Q: What does r2SCAN+D3(BJ) give for AgAuO2 in No. 11 (2 + 2 superlattice)?
A: The average nearest-neighbor distance around Au (CN = 2) is 2.026 Å and the average nearest-neighbor distance around Ag (CN = 2) is 2.058 Å.

Q: What does HSE06+D3 give for AgAuP2O4 in Pm (2 + 2 superlattice)?
A: The average nearest-neighbor distance around Au (CN = 2) is 2.169 Å and the average nearest-neighbor distance around Ag (CN = 2) is 2.213 Å.